cubic TiN in Fm-3m, in uniaxial strain normal to (100), lateral lattice held by r²SCAN -> elastic strain energy per atom under a tensile strain of 1.2% 2.6 meV/atom, elastic strain energy per atom under a tensile strain of 3% 15.0 meV/atom, elastic strain energy per atom under a tensile strain of 6% 52.9 meV/atom
GaN in P63mc, periodically ordered alloy containing 1 In_Ga per 6 Ga lattice sites, wurtzite structure, neutral Ga5InN6 cell of symmetry P31m, in tension along [0001], other stresses relaxed by r²SCAN -> elastic strain energy per atom under a tensile strain of 1% 1.2 meV/atom, elastic strain energy per atom under a tensile strain of 2.5% 7.4 meV/atom, elastic strain energy per atom under a tensile strain of 5% 29.1 meV/atom, elastic strain energy per atom under a tensile strain of 7.5% 64.3 meV/atom, elastic strain energy per atom under a tensile strain of 10% 110.7 meV/atom, elastic strain energy per atom under a tensile strain of 12.5% 164.5 meV/atom
ZrB2 in P6/mmm, AlB2-type structure, in shear on (0001) along [1-100], other stresses relaxed by r²SCAN -> strain energy at 1.4% shear strain 1.6 meV/atom, strain energy at 3.5% shear strain 10.1 meV/atom, strain energy at 7% shear strain 39.7 meV/atom, strain energy at 10.5% shear strain 87.3 meV/atom, strain energy at 14% shear strain 150.7 meV/atom, strain energy at 17.5% shear strain 227.0 meV/atom
cubic Au in Fm-3m, in tension along [111], other stresses relaxed by r²SCAN -> elastic strain energy per atom under a tensile strain of 1% 0.4 meV/atom, elastic strain energy per atom under a tensile strain of 2.5% 2.3 meV/atom, elastic strain energy per atom under a tensile strain of 5% 9.3 meV/atom